Si5C (space group P2/m), neutral Si interstitial, 24-atom cell, Si-rich by TM (remark: doubtful: it includes the strain energy of another functional's geometry) → defect formation energy 0.95 eV
orthorhombic HfFeIn5 (space group Pmmm), neutral hafnium-site vacancy, 28-atom supercell, referenced to the pure elements by r2SCAN meta-GGA → defect formation energy -0.08 eV
triclinic IrRh2Al8 (space group P1), neutral nitrogen at an interstitial site, 33-atom supercell, referenced to the pure elements by DFT-LDA (remark: doubtful: it includes the strain energy of another functional's geometry) → defect formation energy -1.17 eV
tetragonal Rh3Cu (space group I4/mmm), neutral copper-site vacancy, 32-site supercell, μ_Cu at the Cu-rich limit by vdW-DF3-opt1 (remark: doubtful: it includes the strain energy of another functional's geometry) → defect formation energy 1.59 eV
monoclinic Pb4Se3Te (space group C2/m), neutral selenium-site vacancy (site 2 of 3), 32-atom supercell, referenced to the pure elements by MACE-MPA-0 (machine-learned potential) → defect formation energy 1.86 eV
monoclinic Al7As2Sb5 (space group Cm), neutral aluminum-site vacancy (site 2 of 7), 42-atom supercell, referenced to the pure elements by SevenNet-0 (machine-learned potential) → defect formation energy 1.57 eV
Hf3ZrTi2N6 (space group P4/mmm), neutral Zr-on-Ti antisite, 48-atom cell, from the pure elements by rMS-RPBEl (remark: doubtful: it includes the strain energy of another functional's geometry) → defect formation energy -0.09 eV
triclinic Ti2Mo8Ge3Si3 (space group P1), neutral silicon-site vacancy (site 2 of 2), 32-atom supercell, referenced to the pure elements by r2SCAN+SOC (remark: doubtful: it includes the strain energy of another functional's geometry) → defect formation energy 3.21 eV
monoclinic Y3Cu4Si2 (space group C2/m), neutral yttrium-site vacancy (site 2 of 2), 27-atom supercell, referenced to the pure elements by DFT (PBEsol) → defect formation energy 4.05 eV
In2GaSe2S (space group P3m1), neutral In-on-Ga antisite (site 1 of 2), 36-atom cell, from the pure elements by MACE-MPA-0+D3(BJ) (machine-learned potential) → defect formation energy 0.10 eV
trigonal SrCu2SnSb2 (space group P-3m1), neutral antimony-site vacancy, 24-atom supercell, referenced to the pure elements by vdW-DF-cx (remark: doubtful: it includes the strain energy of another functional's geometry) → defect formation energy 2.65 eV
tetragonal VCo4Al5 (space group P4/mmm), neutral vanadium-site vacancy, 40-atom supercell, referenced to the pure elements by r2SCAN meta-GGA → defect formation energy 1.64 eV
MoZn3 (space group Pm-3m), neutral Mo-on-Zn antisite, 32-atom cell, Zn-rich by SOGGA11 → defect formation energy 1.03 eV
trigonal NiCu3Al6 (space group P3m1), neutral copper-site vacancy (site 3 of 3), 30-atom supercell, referenced to the pure elements by HSE06 hybrid DFT (remark: doubtful: it includes the strain energy of another functional's geometry) → defect formation energy 0.73 eV
monoclinic Hf2Se3Te (space group Pm), neutral tellurium-site vacancy, 24-atom supercell, referenced to the pure elements by MACE-MPA-0 (machine-learned potential) (remark: doubtful: it includes the strain energy of another functional's geometry) → defect formation energy 1.83 eV
CaYRh2 (space group P4/mmm), neutral Rh vacancy, 32-atom cell, from the pure elements by DFT (PBEsol) → defect formation energy 0.85 eV
tetragonal Ni2CuIn (space group I-4m2), neutral copper-site vacancy, 32-atom supercell, referenced to the pure elements by r2SCAN+rVV10 → defect formation energy 0.70 eV
monoclinic CaMgF4 (space group C2/c), neutral magnesium-site vacancy, 24-atom supercell, referenced to the pure elements by MACE-MPA-0 (machine-learned potential) → defect formation energy 11.26 eV
rhombohedral Ba2CuO2F (space group R-3m), neutral oxygen-site vacancy, 42-atom supercell, referenced to the pure elements by SevenNet-0 (machine-learned potential) → defect formation energy 4.81 eV
tetragonal Sr3Ir4Sn4 (space group I-42m), neutral tin antisite on the iridium site, 33-atom supercell, referenced to the pure elements by PET-OMat-S (machine-learned potential) → defect formation energy 1.43 eV
rhombohedral Y8Sb3PTe4 (space group R-3m), neutral antimony-site vacancy, 32-atom supercell, referenced to the pure elements by DFT (PBEsol) → defect formation energy 3.27 eV
hexagonal Hf3Zr7Ga3Sb3 (space group P-62m), neutral zirconium antisite on the hafnium site, 32-atom supercell, referenced to the pure elements by DFT (PBEsol) → defect formation energy -0.30 eV
tetragonal HfAg3 (space group P4/nmm), neutral silver-site vacancy (site 2 of 3), 32-site supercell, μ_Hf at the Hf-rich limit by DFT (PBEsol) → defect formation energy 0.70 eV
monoclinic Cu2Te (dicopper telluride) (space group C2/m), neutral tellurium self-interstitial, 24-site supercell, μ_Cu at the Cu-rich limit by r2SCAN+D3(BJ) → defect formation energy 2.06 eV
Sr8Sb5S (space group I-4), neutral Sr interstitial, 28-atom cell, from the pure elements by HSE06 hybrid DFT (remark: doubtful: it includes the strain energy of another functional's geometry) → defect formation energy -0.46 eV
tetragonal CaCoCuGe2 (space group I-4m2), neutral germanium antisite on the copper site, 25-atom supercell, referenced to the pure elements by BEEF-vdW (remark: doubtful: it includes the strain energy of another functional's geometry) → defect formation energy 1.00 eV
hexagonal VPdS2 (space group P-6m2), neutral sulfur antisite on the palladium site, 36-atom supercell, referenced to the pure elements by DFT (PBEsol) → defect formation energy 0.59 eV
monoclinic UPb2TeO8 (space group P21/c), neutral oxygen-site vacancy (site 1 of 4), 24-atom supercell, referenced to the pure elements by HSE06 hybrid DFT → defect formation energy 3.03 eV
rhombohedral Al7P3As4 (space group R3m), neutral aluminum-site vacancy (site 5 of 7), 42-atom supercell, referenced to the pure elements by rev-vdW-DF2 (remark: doubtful: it includes the strain energy of another functional's geometry) → defect formation energy 4.03 eV
hexagonal SiBi3O7 (space group P63), neutral oxygen-site vacancy (3-fold site), 44-atom supercell, referenced to the pure elements by HSE06 hybrid DFT (remark: doubtful: it includes the strain energy of another functional's geometry) → defect formation energy -1.48 eV
monoclinic Pd2AuAg2In2 (space group C2/m), neutral palladium antisite on the gold site, 28-atom supercell, referenced to the pure elements by HSE06 hybrid DFT (remark: doubtful: it includes the strain energy of another functional's geometry) → defect formation energy -0.61 eV
Pt5PdGe2Si (space group Cm), neutral Pt-on-Ge antisite, 27-atom cell, from the pure elements by r2SCAN+D3(BJ) (remark: doubtful: it includes the strain energy of another functional's geometry) → defect formation energy 1.92 eV